Simulation summary

monoclinic hafnium oxide, Al–Ba complex (Al_Hf–Ba_Hf), charge -3, atom: O with 1 Al at 1.78 Å, 1 Hf at 2.01 Å and 1 Ba at 2.43 Å, 1.8 Å from the defect by r2SCAN → ground-state partial charge on oxygen from Bader analysis -1.44 e, change in O Bader charge relative to the perfect crystal -0.15 e
(011̄2) surface of α-AlF₃ at its hexacoordinate site, ligand transfer F* + Sn(acac)2 → acac* + SnF(acac), which hands acac to a top Al atom (originally bonded to 6 F), 1.92 nm² surface cell by ωB97M-V//r²SCAN+rVV10 (remark: not checked against measurements) → adsorption energy before reaction (negative if bound) -1.62 eV, reaction energy before product desorption, relative to the separated reactants -3.79 eV, reaction energy with the surface in its lowest-energy configuration found, separated reactants to separated products -1.48 eV
HCOOH on hydroxylated wurtzite-phase ZnO(0001) carrying 5.6 μ-OH groups per nm², coverage 0.92 × 10¹⁴ cm⁻², molecular state by r²SCAN+rVV10 (remark: not checked against measurements; the slab has an unscreened polarization field; at best metastable, as a reacted form is lower in r2SCAN+rVV10; a bond of the surface opens) → electronic adsorption energy ΔE_ads, exothermic negative -1.48 eV
(0001)-oriented hexagonal La₂O₃ with a hydroxylated surface carrying 10.0 OH sites per nm², C atom (in C2H3O2; bonded to 2 O and C) of the adsorbed product of the step OH* + AcOH → OAc* + H2O, 0.83 nm⁻² coverage by r²SCAN ΔSCF on r²SCAN+rVV10 geometries (remark: its lab check passed, but had no case like this; one of several forms of this termination; the surface is metastable, as it has a lower form; the product may have lower forms; a little less sure, as it converged slowly) → C 1s binding energy (referenced to the vacuum level of the adsorbate-free surface, calibrated to one measured line) 292.58 eV
CoCl on Si-terminated CoSi₂(111) with 9.0 Cl atoms per nm² preadsorbed, surface cell area 1.12 nm² by r²SCAN+rVV10//rev-vdW-DF2 (remark: the same calculation in rev-vdW-DF2 missed its lab check on clean surfaces; the surface itself rearranges; the layer rearranges into a higher form than its reference, and a lower one may exist; may include a further rebuilding of the surface) → ΔEf (vs. Co(s), HCl(g), H₂(g)) 0.52 eV, adsorption energy penalty vs. the clean surface (positive = weaker binding) 1.57 eV
a-Ga₂O₃, Ga atom (bonded to 4 O; 3.15 Å from the defect) at an O vacancy holding one H (charge -1; as H on metal; the missing O was bonded to 3 Ga; nearest metals Ga at 1.7 Å, Ga at 1.9 Å, Ga at 2.1 Å, Ga at 3.1 Å and Ga at 3.3 Å) by LAK on r²SCAN geometries (remark: such values missed their lab check; a learned potential made the glass; metals trap two of the electrons; includes a lasting rearrangement of the glass) → NQCC C_Q for Ga-71 18.3 MHz
bare Si0.5Ge0.5(100), with buckled dimers (p(2×2)), Cl atom (bonded to Ge of the surface) of reacted ClF3 (split into Cl (on Ge) and 3 × F (on Si)), coverage 0.82 per nm² by r²SCAN ΔSCF on r²SCAN+rVV10 geometries (remark: not checked against measurements; one random arrangement of the alloy; other products may be lower) → chlorine 2p3/2 core-electron binding energy shift (ΔCEBE) from Cl bonded to 3 F in gaseous ClF₃ -9.55 eV, Cl 2p3/2 XPS shift due to initial-state effects, relative to Cl with 3 bonded F neighbors in ClF₃ vapor -6.60 eV, electronic relaxation part of the chlorine 2p3/2 XPS shift, referenced to Cl attached to 3 F in ClF₃ vapour -2.95 eV
bare Ir(111), O atom (bonded to 3 Ir of the surface) of the adsorbed product of the step RuO4 → RuO3* + O*, coverage 0.98 per nm² by PBEsol ΔSCF on r²SCAN+rVV10 geometries (remark: its lab check passed, but had no case like this; the product may have lower forms) → O 1s BE (vs. EF, one-point calibration to experiment) 530.45 eV
gas-phase dissociative ionization e⁻ + CoCp(C2Me2)(CO) → CoCp(CO) + MeC≡CMe⁺ + 2 e⁻, C2Me2: 2-butyne by ωB97M-V//ωB97X-D3(BJ) (remark: not checked against measurements; the double hybrid and the other functionals disagree) → thermochemical onset at 0 K 9.94 eV
Mn-for-Si substitutional defect at the coincidence heterointerface between C54 TiSi₂(001) and two stacked graphene sheets, one solute atom every 0.59 nm², surface cells coinciding 1:4, rotation angle 0.1°, graphene strained -2.8%/-3.4%, a-shortest, c-longest axis setting by r²SCAN+rVV10 (remark: not checked against measurements; an idealized interface, with no sites tried inside the graphene) → E_seg at the most stable segregation site, relative to a substitutional site in bulk TiSi₂ (negative if bound) -1.83 eV
ZB gallium arsenide, Be–O complex (Be_Ga–O_As), charge 0, atom: O with 3 Ga at 2.01 Å, part of the defect by HSE06 ΔSCF on r²SCAN geometries (remark: such values missed their lab check; one k-point can split like atoms by about 0.3 eV) → O 1s XPS chemical shift vs. O on the As site (q = +1) -0.21 eV
AlP (space group F-43m) doped with 7.6×10²⁰ cm⁻³ Be occupying 3.12% of the Al sublattice, neutral dopants arranged periodically, fixed undoped r2SCAN cell, without spin-orbit interaction by r2SCAN (remark: not checked against measurements) → ΔE_VBM (doped minus undoped, host cores aligned) 0.094 eV, band-unfolding weight of the VBM state 98 %, fraction of the valence band edge state on beryllium 1.0 %, host-core-aligned shift of the conduction band minimum (CBM) with doping 0.078 eV, remaining spectral weight at the bottom of the conduction band 100 %, CBM weight on Be 0.7 %